With r2SCAN+U, we obtain for ramsdellite manganese dioxide (element: Li) an average binding energy E_b of Li in the voids of the host lattice of 3.27 eV per atom, a mean lithium intercalation potential of 3.27 V, a volume expansion upon Li insertion of 14.7 %, a number of Li atoms inserted per formula unit of 0.5 and a ΔE vs. competing phases (Li-filled host) of 35 meV/atom.